In2GeSe (I-42d) | r²SCAN | lattice contribution to the thermal conductivity at 300 K, maximized over direction (Boltzmann equation, r2SCAN functional) 6.16 W/(m K)